DFT results

## MoO3-II in P21/m, P substituting for Mo, 6.25% P
vdW-DF-cx results
total spin moment ms of the cell: 1 μB
maximum local spin moment: 0.585 μB